Compound, Space group, Case, Functional, Remark, Result
Hf2Hg, I4/mmm, r2SCAN structure, PBEsol, the lattice has imaginary phonons at 295 K in one or more functionals, ballistic conductance per area (across the (001) plane) 0.487 ×10¹⁵ S/m²; ballistic conductance per area (across the (100) plane) 0.601 ×10¹⁵ S/m²; ballistic conductance per area (across the (110) plane) 0.631 ×10¹⁵ S/m²; ballistic conductance per area (across the (101) plane) 0.592 ×10¹⁵ S/m²; ballistic conductance per area (across the (111) plane) 0.625 ×10¹⁵ S/m²
Rh3Te2, Cmcm, "relaxed using the r2SCAN functional, a the shortest axis and b the longest", r2SCAN, -, ballistic conductance per area (across the (111) plane) 0.568 ×10¹⁵ S/m²
La3HfSb5, P63/mcm, at the r2SCAN equilibrium geometry, LAK, "without dispersion, so weakly bound layers or chains may lie too far apart", ballistic conductance per area (across the (0001) plane) 0.276 ×10¹⁵ S/m²; ballistic conductance per area (across the (10-10) plane) 0.112 ×10¹⁵ S/m²; ballistic conductance per area (across the (11-20) plane) 0.114 ×10¹⁵ S/m²; ballistic conductance per area (across the (10-11) plane) 0.244 ×10¹⁵ S/m²
TiB, Pnma, -, HSE06, not checked against measurements, ballistic conductance per area (across the (001) plane) 0.530 ×10¹⁵ S/m²; ballistic conductance per area (across the (100) plane) 0.480 ×10¹⁵ S/m²; ballistic conductance per area (across the (010) plane) 1.03 ×10¹⁵ S/m²; ballistic conductance per area (across the (110) plane) 0.940 ×10¹⁵ S/m²; ballistic conductance per area (across the (101) plane) 0.506 ×10¹⁵ S/m²; ballistic conductance per area (across the (011) plane) 0.893 ×10¹⁵ S/m²
Pd3In, Pm-3m, -, LAK, not checked against measurements, ballistic conductance per area (across the (001) plane) 0.710 ×10¹⁵ S/m²; ballistic conductance per area (across the (110) plane) 0.728 ×10¹⁵ S/m²; ballistic conductance per area (across the (111) plane) 0.724 ×10¹⁵ S/m²; ballistic conductance per area (mean over all planes) 0.718 ×10¹⁵ S/m²
CaNiH3, Pm-3m, at the r2SCAN equilibrium geometry, r2SCAN, -, ballistic conductance per area (across the (001) plane) 0.447 ×10¹⁵ S/m²; ballistic conductance per area (across the (110) plane) 0.560 ×10¹⁵ S/m²; ballistic conductance per area (across the (111) plane) 0.614 ×10¹⁵ S/m²
Sc5Rh2In4, Pbam, "structure optimized with r2SCAN, axes chosen so that b > a > c", r2SCAN + SOC, -, ballistic conductance per area (across the (111) plane) 0.407 ×10¹⁵ S/m²
Li2AgSn, F-43m, -, r2SCAN + SOC, not checked against measurements, ballistic conductance per area (across the (001) plane) 0.600 ×10¹⁵ S/m²; ballistic conductance per area (across the (110) plane) 0.601 ×10¹⁵ S/m²; ballistic conductance per area (across the (111) plane) 0.617 ×10¹⁵ S/m²; ballistic conductance per area (mean over all planes) 0.606 ×10¹⁵ S/m²
MnP-type ZrTe, -, r2SCAN-optimized geometry with lattice parameters b < c < a, r2SCAN, -, ballistic conductance per area (across the (001) plane) 0.147 ×10¹⁵ S/m²; ballistic conductance per area (across the (100) plane) 0.182 ×10¹⁵ S/m²; ballistic conductance per area (across the (010) plane) 0.203 ×10¹⁵ S/m²; ballistic conductance per area (across the (110) plane) 0.203 ×10¹⁵ S/m²; ballistic conductance per area (across the (101) plane) 0.162 ×10¹⁵ S/m²; ballistic conductance per area (across the (011) plane) 0.193 ×10¹⁵ S/m²
ZrIn3, I4/mmm, at the r2SCAN equilibrium geometry, PBEsol, -, ballistic conductance per area (across the (001) plane) 0.245 ×10¹⁵ S/m²; ballistic conductance per area (across the (100) plane) 0.385 ×10¹⁵ S/m²; ballistic conductance per area (across the (110) plane) 0.389 ×10¹⁵ S/m²; ballistic conductance per area (across the (101) plane) 0.380 ×10¹⁵ S/m²; ballistic conductance per area (across the (111) plane) 0.385 ×10¹⁵ S/m²
AuGa, Pnma, "geometry optimized at the r²SCAN level, axis convention b < a < c", r2SCAN + SOC, -, ballistic conductance per area (across the (001) plane) 0.417 ×10¹⁵ S/m²; ballistic conductance per area (across the (100) plane) 0.660 ×10¹⁵ S/m²; ballistic conductance per area (across the (010) plane) 0.476 ×10¹⁵ S/m²; ballistic conductance per area (across the (110) plane) 0.563 ×10¹⁵ S/m²; ballistic conductance per area (across the (101) plane) 0.587 ×10¹⁵ S/m²; ballistic conductance per area (across the (011) plane) 0.484 ×10¹⁵ S/m²
La7Ni3, P63mc, r2SCAN structure, PBEsol, -, ballistic conductance per area (across the (0001) plane) 0.300 ×10¹⁵ S/m²; ballistic conductance per area (across the (10-10) plane) 0.225 ×10¹⁵ S/m²; ballistic conductance per area (across the (11-20) plane) 0.230 ×10¹⁵ S/m²; ballistic conductance per area (across the (10-11) plane) 0.275 ×10¹⁵ S/m²
α′-Ag3In, Pm-3m, r2SCAN structure, LAK, -, ballistic conductance per area (across the (001) plane) 0.789 ×10¹⁵ S/m²; ballistic conductance per area (across the (110) plane) 0.843 ×10¹⁵ S/m²; ballistic conductance per area (across the (111) plane) 0.832 ×10¹⁵ S/m²
YMgIn, P-62m, at the r2SCAN equilibrium geometry, r2SCAN + SOC, -, ballistic conductance per area (across the (0001) plane) 0.116 ×10¹⁵ S/m²; ballistic conductance per area (across the (10-10) plane) 0.0628 ×10¹⁵ S/m²; ballistic conductance per area (across the (11-20) plane) 0.0612 ×10¹⁵ S/m²; ballistic conductance per area (across the (10-11) plane) 0.105 ×10¹⁵ S/m²
Ni3InN, Pm-3m, at the r2SCAN equilibrium geometry, HSE06, -, ballistic conductance per area (across the (001) plane) 0.352 ×10¹⁵ S/m²; ballistic conductance per area (across the (110) plane) 0.362 ×10¹⁵ S/m²; ballistic conductance per area (across the (111) plane) 0.371 ×10¹⁵ S/m²
LaRh, Cmcm, "relaxed using the r2SCAN functional, a the shortest axis and b the longest", HSE06, -, ballistic conductance per area (across the (001) plane) 0.298 ×10¹⁵ S/m²; ballistic conductance per area (across the (100) plane) 0.248 ×10¹⁵ S/m²; ballistic conductance per area (across the (010) plane) 0.192 ×10¹⁵ S/m²; ballistic conductance per area (across the (110) plane) 0.245 ×10¹⁵ S/m²; ballistic conductance per area (across the (101) plane) 0.271 ×10¹⁵ S/m²; ballistic conductance per area (across the (011) plane) 0.294 ×10¹⁵ S/m²
WAlB MAB phase, -, "structure optimized with r2SCAN, axes chosen so that b > a > c", r2SCAN + SOC, -, ballistic conductance per area (across the (001) plane) 0.278 ×10¹⁵ S/m²; ballistic conductance per area (across the (100) plane) 0.393 ×10¹⁵ S/m²; ballistic conductance per area (across the (010) plane) 0.173 ×10¹⁵ S/m²; ballistic conductance per area (across the (110) plane) 0.385 ×10¹⁵ S/m²; ballistic conductance per area (across the (101) plane) 0.340 ×10¹⁵ S/m²; ballistic conductance per area (across the (011) plane) 0.274 ×10¹⁵ S/m²
L12 ScGa3, Pm-3m, -, LAK, not checked against measurements, ballistic conductance per area (across the (001) plane) 0.773 ×10¹⁵ S/m²; ballistic conductance per area (across the (110) plane) 0.768 ×10¹⁵ S/m²; ballistic conductance per area (across the (111) plane) 0.750 ×10¹⁵ S/m²; ballistic conductance per area (mean over all planes) 0.767 ×10¹⁵ S/m²
Mo2OsB2, Pnnm, "structure optimized with r2SCAN, axes chosen so that b > a > c", HSE06, -, ballistic conductance per area (across the (001) plane) 0.730 ×10¹⁵ S/m²; ballistic conductance per area (across the (100) plane) 0.492 ×10¹⁵ S/m²; ballistic conductance per area (across the (010) plane) 0.588 ×10¹⁵ S/m²; ballistic conductance per area (across the (110) plane) 0.529 ×10¹⁵ S/m²; ballistic conductance per area (across the (101) plane) 0.687 ×10¹⁵ S/m²; ballistic conductance per area (across the (011) plane) 0.714 ×10¹⁵ S/m²
CaNiIn4, Cmcm, "relaxed using the r2SCAN functional, a the shortest axis and b the longest", r2SCAN, -, ballistic conductance per area (across the (001) plane) 0.447 ×10¹⁵ S/m²; ballistic conductance per area (across the (100) plane) 0.548 ×10¹⁵ S/m²; ballistic conductance per area (across the (010) plane) 0.377 ×10¹⁵ S/m²; ballistic conductance per area (across the (110) plane) 0.542 ×10¹⁵ S/m²; ballistic conductance per area (across the (101) plane) 0.523 ×10¹⁵ S/m²; ballistic conductance per area (across the (011) plane) 0.452 ×10¹⁵ S/m²
B20 RhSi, P213, at the r2SCAN equilibrium geometry, r2SCAN, -, ballistic conductance per area (across the (001) plane) 0.0954 ×10¹⁵ S/m²; ballistic conductance per area (across the (110) plane) 0.0980 ×10¹⁵ S/m²; ballistic conductance per area (across the (111) plane) 0.0997 ×10¹⁵ S/m²
Zr3Al, Pm-3m, at the r2SCAN equilibrium geometry, r2SCAN + SOC, -, ballistic conductance per area (across the (001) plane) 0.515 ×10¹⁵ S/m²; ballistic conductance per area (across the (110) plane) 0.513 ×10¹⁵ S/m²; ballistic conductance per area (across the (111) plane) 0.496 ×10¹⁵ S/m²
Ti2InC MAX phase, -, at the r2SCAN equilibrium geometry, LAK, -, ballistic conductance per area (across the (0001) plane) 0.138 ×10¹⁵ S/m²; ballistic conductance per area (across the (10-10) plane) 0.471 ×10¹⁵ S/m²; ballistic conductance per area (across the (11-20) plane) 0.442 ×10¹⁵ S/m²; ballistic conductance per area (across the (10-11) plane) 0.466 ×10¹⁵ S/m²
Ni2GeP, Pbcm, "r2SCAN-optimized geometry, lattice parameters a > b > c", r2SCAN + SOC, -, ballistic conductance per area (across the (111) plane) 0.711 ×10¹⁵ S/m²
NiGe2, Cmce, "r2SCAN structure, axes c < b < a", PBEsol, -, ballistic conductance per area (across the (111) plane) 0.680 ×10¹⁵ S/m²
hexagonal YPdAl, P-62m, at the r2SCAN equilibrium geometry, r2SCAN + SOC, -, ballistic conductance per area (across the (0001) plane) 0.725 ×10¹⁵ S/m²; ballistic conductance per area (across the (10-10) plane) 0.403 ×10¹⁵ S/m²; ballistic conductance per area (across the (11-20) plane) 0.408 ×10¹⁵ S/m²; ballistic conductance per area (across the (10-11) plane) 0.690 ×10¹⁵ S/m²
BaAg5, P6/mmm, -, PBEsol, not checked against measurements, ballistic conductance per area (across the (0001) plane) 0.660 ×10¹⁵ S/m²; ballistic conductance per area (across the (10-10) plane) 0.407 ×10¹⁵ S/m²; ballistic conductance per area (across the (11-20) plane) 0.422 ×10¹⁵ S/m²; ballistic conductance per area (across the (10-11) plane) 0.596 ×10¹⁵ S/m²; ballistic conductance per area (mean over all planes) 0.521 ×10¹⁵ S/m²
Sc4BCl6, Pbam, "structure optimized with r2SCAN, axes chosen so that b > a > c", PBEsol, -, ballistic conductance per area (across the (001) plane) 0.257 ×10¹⁵ S/m²; ballistic conductance per area (across the (100) plane) 0.0439 ×10¹⁵ S/m²; ballistic conductance per area (across the (010) plane) 0.0474 ×10¹⁵ S/m²; ballistic conductance per area (across the (110) plane) 0.0515 ×10¹⁵ S/m²; ballistic conductance per area (across the (101) plane) 0.247 ×10¹⁵ S/m²; ballistic conductance per area (across the (011) plane) 0.248 ×10¹⁵ S/m²
Ca2AgSi3, Fmmm, "r2SCAN structure, axes a < b < c", HSE06, -, ballistic conductance per area (across the (001) plane) 0.101 ×10¹⁵ S/m²; ballistic conductance per area (across the (100) plane) 0.147 ×10¹⁵ S/m²; ballistic conductance per area (across the (010) plane) 0.0890 ×10¹⁵ S/m²; ballistic conductance per area (across the (110) plane) 0.118 ×10¹⁵ S/m²; ballistic conductance per area (across the (101) plane) 0.133 ×10¹⁵ S/m²; ballistic conductance per area (across the (011) plane) 0.0949 ×10¹⁵ S/m²
Li2PtSb, F-43m, at the r2SCAN equilibrium geometry, PBEsol, -, ballistic conductance per area (across the (001) plane) 0.637 ×10¹⁵ S/m²; ballistic conductance per area (across the (110) plane) 0.641 ×10¹⁵ S/m²; ballistic conductance per area (across the (111) plane) 0.662 ×10¹⁵ S/m²
CaNiGe2, Cmcm, "r2SCAN structure, axes c < a < b", HSE06, -, ballistic conductance per area (across the (111) plane) 0.571 ×10¹⁵ S/m²
SrZnSb2, Pnma, r2SCAN-optimized geometry with lattice parameters b < c < a, HSE06, "without dispersion, so weakly bound layers or chains may lie too far apart; its Fermi surface is small, so slight doping could change this greatly", ballistic conductance per area (across the (111) plane) 0.0187 ×10¹⁵ S/m²